Computed values

According to r2SCAN meta-GGA, a lithium antisite on the aluminum site in LiAl3 [Pm-3m, No. 221] has a defect relaxation volume (108-site supercell) of 1.0 Å³ and a Bader charge of the Li antisite atom of 0.84 e.
At the RPBE level, the fcc Cu(111) / 2 atomic planes of hcp Ru(0001) / fcc Cu(111) junction (listed from the bottom up, matched at 13:12:13 surface cells, strained by up to 1.8%, each crystal's close-packed rows turned from the last one's by 16° then 16°, the two leads aligned) (remark: the same calculation in r2SCAN missed its lab check; an idealized interface) shows an adhesion energy of the Ru/upper Cu interface of 2.56 J/m².
At the PBE0-D4//rev-vdW-DF2 level, solid In(iPr-amd)2Cl (crystal of discrete molecules packed in C2/c, 2 f.u. in the primitive cell) (remark: the same calculation in rev-vdW-DF2 missed its lab check on differences between like compounds; melting and decomposition are ignored; this method overstates metal-organics' vapor pressures, on average over tenfold) shows a base-10 logarithm of the vapor pressure in Pa at 25 °C of -2.0, a base-10 logarithm of the vapor pressure in Pa at 125 °C of 3.2, a base-10 logarithm of the vapor pressure in Pa at 175 °C of 4.9, a base-10 logarithm of the vapor pressure in Pa at 225 °C of 6.3 and a sublimation temperature T_sub at a vapour pressure of 1 mmHg of 372 K.
According to CCSD(T)//PBE0-D3(BJ), the gas-phase reaction CH3CH2C(O)CHCHCCH → CHCCHCHCO + C2H5 has a reaction enthalpy ΔrH at T = 298 K of 326.5 kJ mol⁻¹.
At the harmonic transition-state theory on rev-vdW-DF2 level, *BN(CH3)2 → *N(CH3)2 + *B over Mo(110) (remark: this method missed its lab check on barriers) shows a log10 kf(200 °C) in s⁻¹ of -1.3, a log10 kf(300 °C) in s⁻¹ of 1.2, a log10 kf(400 °C) in s⁻¹ of 2.9 and a log10 of the reverse rate constant in s⁻¹ at 300 °C, per site at unit coverages of 5.1.
According to scalar-relativistic LDA, a neutral Kr atom interacting with a neutral Pb atom in vacuum (lowest-energy electronic solution found, vs. two non-interacting atoms) (remark: not checked against measurements) has an E_int at R = 0.8 Å of 678.1 eV, an E_int at R = 0.9 Å of 420.2 eV and an E_int at R = 1 Å of 266.4 eV.
According to r2SCAN-D4//ωB97X-D3(BJ), the dissociative attachment process e + CH2ClI → H⁻ + CHClI in the gas phase (remark: not checked against measurements) has a thermodynamic threshold (T = 0 K) of 3.15 eV.
According to PBEsol ΔSCF on r2SCAN geometries, a defect pair of a substitutional nitrogen dopant and a substitutional antimony dopant in diamond cubic Si (charge 0, atom: N with 3 Si at 1.83 to 1.84 Å, part of the defect) (remark: such values missed their lab check; one k-point can split like atoms by about 0.3 eV) has a N 1s BE shift referenced to the nitrogen-on-silicon defect with charge -1 of 0.33 eV.
According to PBE0-D3(BJ)//ωB97X-D3(BJ), the gas-phase ion-pair dissociation e⁻ + Sn(GeH3)Cl3 → Sn(GeH3)Cl2⁺ + Cl⁻ + e⁻ (remark: not checked against measurements) has a thermodynamic threshold (T = 0 K) of 7.64 eV.
At the r2SCAN-D4//PBE0-D3(BJ) level, the gas-phase reaction Ga(NiPr2)3 → GaH(NiPr2)2 + iPrN=CMe2 (remark: not checked against measurements) shows a Δ‡H at 298 K (one step) of 135.5 kJ mol⁻¹.
At the CCSD(T)//ωB97X-D3(BJ) level, the gas-phase dissociative electron attachment e⁻ + Si(nPr) → Si + nPr⁻ (remark: not checked against measurements) shows a thermodynamic threshold (T = 0 K) of 2.83 eV.
According to DFT (PBEsol), Pd/Pd(111), single adatom has a shortest distance to an Pd atom at the transition state of the lowest-barrier hop of 2.49 Å, a vertical distance above the clean surface's outermost atom at the saddle of the minimum-barrier hop of 1.92 Å, a QTAIM (Bader) charge at the saddle point of the lowest-barrier hop of 0.04 e and an abs(μ_spin) on the adatom (Hirshfeld, easiest-hop saddle) of 0.00 μ_B.